According to HSE06-D3(BJ)//r2SCAN+rVV10, the etch step *GaCl + Cl2(g) → *GaCl-Cl + Cl (on 1 N), where Cl is shared with Ga (Cl2 splitting its Cl-Cl bond; once the site has reacted with 1 Cl2) on bare GaN(10-10) (0.99 nm² cell) (remark: not checked against measurements) has an adsorption energy before reaction (negative if bound) of -0.69 eV.
At the harmonic transition-state theory on rev-vdW-DF2 level, the reaction CH2CNH* → CH2CN* + H* on Co/Si-terminated CoSi2(110) (remark: this method missed its lab check on barriers) shows a log10 of the forward rate constant in s⁻¹ (200 °C) of 1.8, a log10 of the forward rate constant in s⁻¹ (300 °C) of 3.8, a log10 of the forward rate constant in s⁻¹ (400 °C) of 5.2, a log10 of the backward rate constant in s⁻¹ (300 °C, per site at unit coverages) of 7.7 and a log10 of the reaction probability per collision from the gas (300 °C) of 0.0.
At the DFT (PBEsol) level, germanium hopping between interstitial positions in zinc-blende aluminum arsenide (space group F-43m) (path: the lowest for long-range travel, charge +2) (remark: not checked against measurements) shows a lowest principal value of the saddle's elastic dipole less the ground state's orientation average (positive if it expands the crystal) of -3.4 eV, a middle principal value of the saddle's elastic dipole less the ground state's orientation average (positive if it expands the crystal) of 6.5 eV and a highest principal value of the saddle's elastic dipole less the ground state's orientation average (positive if it expands the crystal) of 6.5 eV.
At the HSE06 hybrid DFT level, the Cl_C–P_C center in 4H-silicon carbide (space group P63mc) (4H polytype, charge -1, spin 1/2, on the hexagonal site of C and the quasi-cubic site of C, about C1 symmetry, nucleus: Cl with 2 Si at 2.13 to 2.38 Å, part of the defect, 2.38 Å from the atom with the most spin) (remark: probably depends on the cell's size; the isotropic part lacks core polarization; in a test radical the isotropic part was over 25% off the all-electron value) shows a principal ³⁵Cl hyperfine value (smallest in size) of 30.7 MHz, a principal ³⁵Cl hyperfine value (middle in size) of 31.7 MHz and a principal ³⁵Cl hyperfine value (largest in size) of 39.4 MHz.
According to optB88-vdW//rev-vdW-DF2, CHCCHCHCCH2C* → CHCCHCHC* + CH2C* on Ir(100) (remark: the same calculation in rev-vdW-DF2 missed its lab check) has an activation barrier from the adsorbed reactant of 1.11 eV.
According to PBE0-D3(BJ)/SMD//B3LYP-D4 with no outer waters, the aqueous conversion of [WO(C7H4O3)(OH)2(H2O)] (distorted octahedral, singlet, ligand bound by 1 carboxyl O and 1 phenolic O) to [WO2(C7H5O3)(OH)] (square pyramidal, singlet, ligand bound by 1 carboxyl O and 1 phenolic O, protonated at carboxyl O) (balanced by liquid water; ligand, in any protonation state: salicylate) (remark: not checked against measurements) has a standard Gibbs energy change at 25 °C of 4.1 kJ/mol.
At the r2SCAN meta-GGA level, an In atom (bonded to 6 O; to 5 O without the defect; 3.27 Å from the defect) at interstitial H (charge -1; as H on metal; nearest metals Ga at 1.6 Å, In at 2.4 Å, In at 3.1 Å, In at 3.3 Å and Ga at 3.6 Å) in amorphous InGaO_x (In/Ga = 3/1) (remark: such values missed their lab check, which had only other elements; a learned potential made the glass; usually not the lowest form at this charge; includes a lasting rearrangement of the glass) shows a quadrupole coupling C_Q of ¹¹⁵In of 279 MHz and a field-gradient asymmetry η of 0.28.
According to optB88-vdW//rev-vdW-DF2, AlCl2* → AlCl* + Cl* on P-precovered Al/Co-terminated CoAl(110) (5.5 P/nm²) (0.91 nm² of surface per periodic cell) (remark: the same calculation in rev-vdW-DF2 missed its lab check on clean surfaces' barriers; the saddle has no imaginary mode on a rigid slab; the surface itself rearranges) has a reverse activation barrier from the separately adsorbed products of 0.16 eV and an energy of the transition state less that on the clean surface, both relative to the gas of 0.81 eV.
According to CCSD(T)//ωB97X-D3(BJ), the gas-phase protolysis Hf(CH3O)(OH)3 + H2O → Hf(OH)4 + CH3OH (remark: the same calculation in ωB97M-V missed its lab check on activation energies; the saddle lies below the separated products; its basis overbinds saddles with such heavy atoms, so the barrier is probably too low) has an activation enthalpy at 298 K (from separated reactants, singlet path) of -12.3 kJ/mol.
According to r2SCAN meta-GGA, Ir-site P at the coincidence interface of IrAl(110) on O-terminated α-quartz SiO2(0001) (most open Ir site, solute density 1/1.27 nm⁻², coincidence cell 10:6, twist 0°, ε(SiO2) = 1.4%, -0.6%) (remark: not checked against measurements; an idealized interface, with no sites tried inside the SiO2; the partner has distorted; the host has moments that may be an artifact) has a segregation energy from a substitutional site in bulk IrAl (negative if bound) of -5.47 eV.
At the PBEsol (partly with r2SCAN force constants) + T-matrix level, an Al_i center in carbon (C) (space group Fd-3m) (q = +2, 1 unpaired spin) (remark: not checked against measurements; leaves out scattering by the defect's spin or reorientation; from a small supercell, whose images affect the defect strongly) shows a lowest resonant phonon-scattering frequency (sharp or broad, from the scattering phase shifts) of 9.1 THz.
According to ωB97M-V//ωB97X-D3(BJ), the gas-phase dissociative electron attachment e⁻ + MnCp(C2Me2)(CO) → Mn(C2Me2)(CO) + Cp⁻ (C2Me2: 2-butyne) (remark: not checked against measurements; a ground state's spin is unsure; spin-contaminated) has a thermochemical threshold energy at 0 K of 1.55 eV.
According to r2SCAN+rVV10, the etch step (*O)2SiF2 + HF(g) + HF(g) → (*O)SiF3 + *OH + HF(g) (HF breaking the Si-O back bond, with a second HF as the proton's relay; once the site has reacted with 2 HF) on bare α-quartz SiO2(0001) closed by siloxane bridges (computational cell spanning 1.44 nm² in the surface plane) (remark: one edge is a state of the slab's back) has a highest occupied level of the slab (before the step, relative to vacuum) of -8.85 eV, a lowest unoccupied level of the slab (before the step, relative to vacuum) of -2.51 eV and a highest occupied level of the slab (after the step, with any gaseous product gone, relative to vacuum) of -8.65 eV.
According to HSE06 hybrid DFT, a N_As center in InAl3As4 (space group P-43m) (alloy with ordered site occupancies) (remark: a charge may not be stable; a further charge may be stable) has a highest stable charge of 0.00 e and a lowest stable charge of -2 e.
At the PBEsol on r2SCAN geometries level, interstitial Re in Mo2C (space group Pbcn) (remark: not checked against measurements; it pushes an atom of Mo off its site) shows a solution energy (against bulk Re) of 6.14 eV.
According to RPBE//rev-vdW-DF2, the reaction Mo((CH3)3CN)2Cl2* → Mo((CH3)3CN)2Cl* + Cl* on Mo(110) precovered with 9.1 NH per nm² (1.75 nm² of surface per periodic cell) (remark: the layer rearranges into a higher form than its reference, and a lower one may exist; the layer has a lower arrangement that the search missed; the barrier may be far too high, as the path may not begin at the reactant's lowest pose; no saddle was found on the path; the reactant is unbound in this method, so this means little) has an energy of the proposed path's top above the adsorbed reactant of 0.30 eV.
At the transition-state theory on r2SCAN+rVV10 level, the reaction N-H* + Sn(iPr)(NMe2)3 → N-Sn(iPr)(NMe2)2* + HNMe2 (first ligand exchange) on (0001) surface of β-Si3N4 covered with NH2 (6.0 nm⁻²) and NH (6.0 nm⁻²) (calculated in a cell of 1.50 square nanometers) (remark: this method missed its lab check on barriers) shows a log10 of the rate constant of crossing the barrier in s⁻¹ (from the adsorbed state, 100 °C) of -0.9, a log10 of the rate constant of crossing the barrier in s⁻¹ (from the adsorbed state, 200 °C) of 1.9, a log10 of the rate constant of crossing the barrier in s⁻¹ (from the adsorbed state, 300 °C) of 3.8 and a log10 of the rate constant of crossing the barrier in s⁻¹ (from the adsorbed state, 400 °C) of 5.1.
According to r2SCAN on r2SCAN+rVV10 geometries, a surface Ta atom (bonded to H and 10 Ta, and to Si of the adsorbate; 0.1 Å above the adsorbate-free surface's top heavy atom; one of 4 alike) beside the adsorbed product of the step Si2H6 → SiH3* + SiH3* on bare Ta(110) surface (θ = 0.81 nm⁻²) (remark: the product may have lower forms) has a Bader charge of Ta (ground state) of 0.25 e, a Bader charge of Ta (with the core hole, counting its charge) of -0.51 e and a range of the initial-state Ta 4f7/2 shifts over the like atoms (highest less lowest) of 0.06 eV.
According to r2SCAN meta-GGA, interstitial N2 in an amorphous In–Ga–Zn oxide with atomic ratio In:Ga:Zn = 5:1:6 (charge state 0, molecular N2, neither N atom bonded to a metal) (remark: a learned potential made the glass) has a N-N bond length of 1.096 Å, a highest harmonic wavenumber of the defect's atoms, with the host held of 2358 cm-1 and a mean Bader charge of that N of -0.05 e.
According to r2SCAN+rVV10, the reaction 1/2 F2(g) → F(surface) on tungsten (100) surface, bare before adsorption, with 5.0 × 10¹⁴ F atoms/cm² adsorbed (simulation cell with a 0.80 nm² cross-section parallel to the surface) (remark: this method missed its lab check; r2SCAN+rVV10's magnetism here may be an artefact) has a mean reaction energy (from zero up to this coverage) of -4.79 eV and a mean reaction energy (from 2.5 per nm² up to this coverage) of -4.79 eV.
At the r2SCAN on HSE06 geometries level, the Si_Al–Zn_Al center in alpha-alumina (space group R-3c) (charge +1, spin 1/2, about C1 symmetry, nucleus: O with 3 Al at 1.87 to 1.94 Å and 1 Zn at 2.06 Å, 2.56 Å from the atom with the most spin) (remark: in a test radical the isotropic part was over 25% off the all-electron value) shows an isotropic ¹⁷O hyperfine coupling a of -32.8 MHz and an axial ¹⁷O hyperfine coupling b (A∥ = a + 2b) of -29.3 MHz.
At the r2SCAN-D4//ωB97X-D3(BJ) level, the gas-phase dissociative ionization e⁻ + PCl2(NiPr2) → PCl2 + NiPr2⁺ (rearranged) + 2 e⁻ (remark: not checked against measurements) shows a thermochemical threshold energy at 0 K of 7.50 eV.
At the LDA on r2SCAN+rVV10 geometries level, a capacitor stack at 0 V (film: wurtzite Al0.67Sc0.33N (0001), both electrodes: Ru (0001)) (8 cation planes thick, ordered alloy with zigzag chains of the rarer cation, hcp Ru strained to fit the film, abrupt single-domain model, with 1 N added for each outermost cation at its top interface, at the bottom electrode) (remark: the same calculation in r2SCAN+rVV10 missed its lab check; includes any change in the interface's bonding) shows a change in the electron barrier on polarization switching (pointing away from the electrode minus toward it) of -0.04 eV.
According to rev-vdW-DF2//r2SCAN+rVV10, the removal of one surface atom as SiF4(g) on pristine (2×2) adatom–rest-atom Si(111) slab after HF adsorption at 7.8 per nm² (simulation cell with a 1.53 nm² cross-section parallel to the surface) (remark: not checked against measurements; a rebuilt layer, which a real surface needn't reach; an upper bound) has a removal energy (at the easiest site found, with any ligands taken from the surface) of 1.08 eV.